First-principles data

Calculations on K_Cu in a-Cu<sub>50</sub>Ta<sub>50</sub> (sample mean, one value per site) with r²SCAN (remark: not checked against measurements; a learned potential made the glass; only 1 site gave a value; sites were chosen for an easy hop of the host's atom) yield a ΔE‡ for the hop into a neighboring Cu vacancy of 0.18 eV.